DFT results

With r2SCAN meta-GGA, we obtain for CuHg2NiO4 (copper mercury nickel oxide) (P2/c) a crystal density of 9.44 g cm⁻³, an E_compound − E_competing phases of 70 meV/atom and an E_coh of 3.22 eV per atom.
With r2SCAN+U, we obtain for Zn2FeScO5 (zinc iron scandium oxide) (P-3m1) an E_form of -2.3 eV per atom.